Computed values

| Compound | Symmetry | System | Theory | Remark | Surface energy γ [J/m2] |
|---|---|---|---|---|---|
| Co14Mn4V(010) surface | No. 2 | - | r2SCAN | - | 2.57 |
| AsLa3Se3(21-31) surface | No. 161 | - | r2SCAN+rVV10 | may be polar | 0.99 |
| Mg3Se2Te(101) surface | No. 9 | - | r2SCAN+rVV10 | - | 0.56 |
| InIr3Te2S3 | P212121 | (100) surface | r2SCAN+rVV10 | - | 1.15 |
| SrHf7O15 | P-1 | (101) surface | r2SCAN | - | 0.83 |
| BaLaMgSbO6 | Pc | (001) surface | r2SCAN | - | 1.28 |
| HfOs4Sc2Ta(11-20) surface | No. 166 | - | r2SCAN | - | 2.83 |
| Ag6Bi5Cl36Cs12I(10-1) surface | No. 12 | - | r2SCAN | - | 0.15 |